formula  symmetry  system  functional  remark  result
SbP₃  P1, triclinic  -  r2SCAN+D3(BJ)  -  average DOS within approximately ±0.4 eV of the Fermi level 0.084 states/eV per atom; highest phonon frequency at q = 0 for the cell used in the calculation 445.8 cm^-1
HfZrZnGa  F222, orthorhombic  -  r2SCAN+SOC  -  average DOS within approximately ±0.4 eV of the Fermi level 0.615 states/eV per atom
CeIrGa₃  Fmm2, orthorhombic  -  HISS  -  average DOS within approximately ±0.4 eV of the Fermi level 0.617 states/eV per atom
Pd₂InF₈  C2/m, monoclinic  -  PBEsol+SOC  -  average DOS within approximately ±0.4 eV of the Fermi level 0.241 states/eV per atom
CrHfAs₂  P-3m1, trigonal  +2% biaxial strain in (0001), no Poisson relaxation  HSEsol  -  average DOS within approximately ±0.4 eV of the Fermi level 0.348 states/eV per atom; max. atomic spin moment ms 3.387 μ_B; ΔE vs. the undeformed cell 10.94 meV per atom; average in-plane stress (tensile positive) 4.650 GPa
Co8Si3Ge  Pm-3m  -  DFT-r2SCAN  -  average DOS within approximately ±0.4 eV of the Fermi level 1.150 states/eV per atom
Hg3Ga3Sb2AsTe3  Cm  -  rev-vdW-DF2  -  average DOS within approximately ±0.4 eV of the Fermi level 0.081 states/eV per atom
Ta2Nb3Bi  Amm2  -  DFT-r2SCAN  -  average DOS within approximately ±0.4 eV of the Fermi level 0.704 states/eV per atom; highest phonon frequency at q = 0 for the cell used in the calculation 220.4 cm^-1; mixing energy relative to Nb₅Bi and Ta₅Bi in the Cmmm structure 25.88 meV per atom
Ta2WN3  P-62c  -  HSE03+SOC  -  average DOS within approximately ±0.4 eV of the Fermi level 0.302 states/eV per atom
NbVIr2O8  Immm  -  SCAN  -  average DOS within approximately ±0.4 eV of the Fermi level 0.306 states/eV per atom; spin polarization around the Fermi energy 18.72 %; max. atomic spin moment ms 1.206 μ_B
TiGa3N4  Pm-3m  -  DFT-HSE06  -  average DOS within approximately ±0.4 eV of the Fermi level 0.205 states/eV per atom
ZnHgAl  P4/nmm  -  DFT-HSE06  doubtful  average DOS within approximately ±0.4 eV of the Fermi level 0.260 states/eV per atom